Computed values

alpha-alumina, silicon substitutional on aluminum next to a vacancy on the aluminum sublattice (SiAl–VAl), defect charge +1, electron spin 3/2, point symmetry ~C3
functional: r²SCAN on HSE06 geometries
remark: the ground state is unsure
net spin on all the Al atoms: -0.04 electrons
net spin on all the O atoms: 3.04 electrons
net spin on all the Si atoms: 0.00 electrons